Computed values

NiAl, thin (110)-oriented layer, around 12 angstroms thick, outermost aluminum swapped out for tin
functional: PBE
density of states within about 0.2 eV of the Fermi level: 0.496 states/eV per atom

hcp Ni(101̄0) slab, d_slab = 10.6 Å
functional: vdW-DF-cx
density of states within about 0.2 eV of the Fermi level: 1.890 states/eV per atom
spin polarisation near the Fermi level: -82.51 %
largest spin moment on one atom: 0.693 μB

orthorhombic PdSn(010) slab (Pnma), d_slab = 8.0 Å
functional: PBE
density of states within about 0.2 eV of the Fermi level: 0.453 states/eV per atom

SnP (I4mm), (100) surface, 11.5 Å film
functional: PW91
density of states within about 0.2 eV of the Fermi level: 0.319 states/eV per atom

MgY2C2 (P-6m2)
functional: PBEsol
remark: doubtful
density of states within about 0.2 eV of the Fermi level: 0.124 states/eV per atom

cubic HgLi₃(110) slab (Fm3̄m), d_slab = 6.9 Å
functional: PBE
density of states within about 0.2 eV of the Fermi level: 0.553 states/eV per atom

NiSi, thin (001)-oriented layer, around 11 angstroms thick, outermost silicon swapped out for germanium
functional: PBEsol
density of states within about 0.2 eV of the Fermi level: 0.393 states/eV per atom

rock-salt MnO(001) slab (Fm3̄m), d_slab = 13.0 Å
functional: PBEsol
remark: not the ground state
density of states within about 0.2 eV of the Fermi level: 0.494 states/eV per atom
spin polarisation near the Fermi level: 32.72 %
largest spin moment on one atom: 4.269 μB